Computed values

According to HSE06, ZrSi$_3$C$_4$ (P$\bar{4}$m2) has a calculated lowest direct bandgap of 1.773 eV.

According to DD-RSH-CAM, LuCuOS (R-3m) has a calculated lowest direct bandgap of 3.337 eV.